Computed values

Nb2CN (P4/nmm, no. 129) was studied in r²SCAN, where its density of states N(E) averaged over approximately E_F ± 0.4 eV equals 0.401 states/eV per atom.

Within PBEsol, MnFe3Pt2Co2 (Amm2, no. 38) is found to have a density of states N(E) averaged over approximately E_F ± 0.4 eV of 1.059 states/eV per atom, a spin polarization near E_F of -22.85 % and a highest spin moment of any atom of 3.182 μ_B.

Within PBE, ScBN2 (P3m1, no. 156) is found to have a theoretical E_g of 1.98 eV.

ordered SnSSe0.25Te0.75 (Cm, no. 8) was studied in SevenNet-0 (machine-learned potential), where its shear modulus (VRH average) equals 10.19 GPa, its Young's modulus (Voigt–Reuss–Hill average) equals 26.92 GPa, its ν (Hill average) equals 0.321, its longitudinal wave speed c_L in a polycrystal equals 2.729 km s⁻¹, its polycrystalline shear wave velocity equals 1.401 km s⁻¹ and its θ_D from the mean sound velocity equals 153.1 K.